Computed values

* Ga2AlB2N5 (space group Cm): DFT (LDA) volume 8.6 Å³/atom
* Ga2 Mg1 Se2 Te2 (space group C2, #5): DFT-PBEsol bulk modulus 33 GPa
* AgAlTe<sub>2</sub> (silver aluminum telluride) (space group I-42d, #122), +1.6% biaxial strain in the (110) plane: DFT-r2SCAN (remark: without LO-TO splitting) highest zone-center phonon 309 cm-1
* Sc6Al2CN (space group Fm-3m): PET-OMAD-S (machine-learned potential) formation energy -0.91 eV/atom
* La1 Pt3 (space group Pm-3m, #221), on the lattice of LaSn3: SG4 density of states within about 0.2 eV of the Fermi level 0.936 states/eV per atom
* Ag1 Cu1 Ga2 O4 (space group P-6m2, #187), at 3 GPa: DFT-r2SCAN lowest optical phonon at the zone centre (negative if imaginary) 41.63 cm⁻¹
* RbIn4I5 (space group I4/m): DFT-PBEsol formation energy -0.76 eV/atom
* Mg1 Se3 Zn2 (space group P3m1, #156): DFT-r2SCAN volume 23.9 Å³/atom
* Cd7 Sn1 (space group Fm-3m, #225): DFT-r2SCAN (remark: without LO-TO splitting) highest zone-center phonon 130 cm-1
* Pd2Si3 (space group P63/mmc): PET-OMat-S (machine-learned potential) volume 16.1 Å³/atom
* PbFCl-type lanthanum fluorosulfide: B1WC calculated band gap 2.43 eV [experiment: optical gap 3.0 eV (tetragonal, PbFCl type, diffuse reflectance)]
* Cs3Au3P2 (space group R-3m): DFT-PBEsol formation energy -0.50 eV/atom
* Al4 As1 N2 P1 (space group R3m, #160): r2SCAN+SOC formation energy -0.72 eV/atom
* In3 Ni2 (space group P-3m1, #164): r2SCAN+SOC density of states within about 0.2 eV of the Fermi level 0.308 states/eV per atom
* CdI2-type germanium diiodide, +1.5% biaxial strain in the (0001) plane: rVV10 (remark: without LO-TO splitting) highest zone-center phonon 156 cm-1
* MnFe7 (space group Fm-3m): TM magnetic moment 2.72 μB/atom